First-principles data

[RPBE] Σ39 (752)[-111] symmetric tilt grain boundary in CsCl-type RuAl (remark: not checked against measurements): grain boundary energy = 1.479 J/m²
[DFT-PBEsol] Σ53 (950)[001] symmetric tilt grain boundary in fcc Al (remark: the same calculation in r2SCAN missed its lab check): grain boundary energy = 0.584 J/m²
[DFT-PBEsol] Σ39 (752)[-111] symmetric tilt grain boundary in fcc Ir (remark: the same calculation in r2SCAN missed its lab check): grain boundary energy = 1.994 J/m²
[hybrid DFT (HSE06)] (-121) TB in monoclinic HfO2 (remark: not checked against measurements): grain boundary energy = 1.526 J/m²
[DFT (r2SCAN)] asymmetric 105° grain boundary (-1 -7 0)/(0 0 1) in C49 ZrSi2 (remark: not checked against measurements): grain boundary energy = 0.61 J/m²
[DFT-PBEsol] the (0001) twin boundary in WC-type WC (remark: not checked against measurements): grain boundary energy = 0.670 J/m²
[DFT (r2SCAN)] Σ13 (431)[-111] symmetric tilt grain boundary in rock-salt MgO (remark: not checked against measurements): grain boundary energy = 2.455 J/m², excess volume per area = 0.40 Å
[DFT-PBEsol] the Σ13 (431)[-111] symmetric tilt grain boundary in CsCl-type NiAl (remark: not checked against measurements): grain boundary energy = 1.133 J/m²
[DFT-PBEsol] the (314) twin boundary in C11b MoSi2 (remark: not checked against measurements): grain boundary energy = 2.096 J/m²
[DFT-PBEsol] CsCl-type RhAl Σ13 (510)[001] symmetric tilt grain boundary (remark: not checked against measurements): grain boundary energy = 1.317 J/m²
[DFT-PBEsol] (413) twin interface in beta-tin (remark: the same calculation in r2SCAN missed its lab check; a lower structure may exist; may depend on the cell's size; sensitive to the k-points): grain boundary energy = 0.218 J/m²
[DFT-PBEsol] asymmetric 38.8° grain boundary (-8 -11 10)/(16 -5 -2) (Σ95) in fcc Rh (remark: not checked against measurements; a lower structure may exist): grain boundary energy = 1.82 J/m²
[RPBE] the Σ67 (972)[-111] symmetric tilt grain boundary in bcc W (remark: the same calculation in r2SCAN missed its lab check): grain boundary energy = 2.345 J/m²
[DFT (r2SCAN)] Σ3 (110) twist grain boundary in bcc Nb (remark: this method missed its lab check): grain boundary energy = 0.251 J/m², excess volume per area = 0.04 Å
[RPBE] Σ49 (9-14)[11-2] symmetric tilt grain boundary in bcc Ta (remark: the same calculation in r2SCAN missed its lab check; may depend on the cell's size): grain boundary energy = 1.266 J/m²
[DFT-PBEsol] Σ3 [1-10] (110)/(114) ATGB in rocksalt TiC (remark: not checked against measurements; may depend on the cell's size): grain boundary energy = 1.778 J/m²
[DFT (r2SCAN)] the asymmetric 43° grain boundary (-5 -3 4)/(0 -1 3) in θ-CuAl2 (remark: not checked against measurements): grain boundary energy = 0.45 J/m²
[RPBE] Σ37 (743)[-111] symmetric tilt grain boundary in bcc Mo (remark: the same calculation in r2SCAN missed its lab check; may depend on the cell's size): grain boundary energy = 1.426 J/m²
[RPBE] (1 0 11) symmetric tilt grain boundary with tilt axis [010] in C11b WSi2 (remark: not checked against measurements): grain boundary energy = 2.067 J/m²
[DFT (r2SCAN)] the Σ3 (111)[1-10] symmetric tilt grain boundary in fcc Au (remark: this method missed its lab check; sensitive to the k-points): grain boundary energy = 0.016 J/m², excess volume per area = 0.02 Å
[hybrid DFT (HSE06)] the (401)[010] symmetric tilt grain boundary in rutile SnO2 (remark: not checked against measurements; a lower structure may exist): grain boundary energy = 1.422 J/m²
[DFT-PBEsol] the Σ53 (6-41)[11-2] symmetric tilt grain boundary in rock-salt TiN (remark: not checked against measurements): grain boundary energy = 2.529 J/m²
[DFT-PBEsol] asymmetrical 19° grain boundary (5 2 -7 -16)/(1 5 -6 -17) of hcp Ru (remark: not checked against measurements): grain boundary energy = 2.32 J/m²
[DFT (r2SCAN)] the asymmetric 48.2° grain boundary (5 -7 1)/(-1 -1 1) (Σ15) in fluorite CoSi2 (remark: not checked against measurements): grain boundary energy = 1.15 J/m²
[RPBE] Σ25 (430)[001] symmetric tilt grain boundary in fluorite NiSi2 (remark: not checked against measurements; may depend on the cell's size): grain boundary energy = 0.731 J/m²
[DFT-PBEsol] (103) twin boundary of NiSi in its MnP-type structure (remark: not checked against measurements; a lower structure may exist): grain boundary energy = 0.765 J/m²
[hybrid DFT (HSE06)] (201) symmetric tilt boundary about the [010] axis in rutile-phase TiO2 (remark: not checked against measurements; may depend on the cell's size): grain boundary energy = 1.015 J/m²
[RPBE] CsCl-type IrAl Σ13 (320)[001] symmetric tilt grain boundary (remark: not checked against measurements): grain boundary energy = 1.350 J/m²
[DFT-PBEsol] (10-14) twin boundary in corundum Al2O3 (remark: not checked against measurements): grain boundary energy = 1.783 J/m²
[DFT-PBEsol] (11-24)[1-100] STGB in hcp Hf (remark: the same calculation in r2SCAN missed its lab check; a lower structure may exist; may depend on the cell's size; the boundary is a wide layer): grain boundary energy = 0.630 J/m²
[RPBE] Σ43 (761)[-111] symmetric tilt grain boundary in fcc Cu (remark: the same calculation in r2SCAN missed its lab check): grain boundary energy = 0.591 J/m²
[DFT-PBEsol] 31° (-1 1 -5)/(2 -1 4) asymmetric grain boundary in C54-TiSi2, a shortest, c longest (remark: not checked against measurements): grain boundary energy = 1.61 J/m²